| Formula | Symmetry | Functional | Largest Pockels coefficient [pm/V] | Largest n3r [pm/V] | Largest n3r over the permittivity along the field [pm/V] |
|---|---|---|---|---|---|
| AgAsNa2 | #63 | r²SCAN | 0.00 | 0.00 | 0.00 |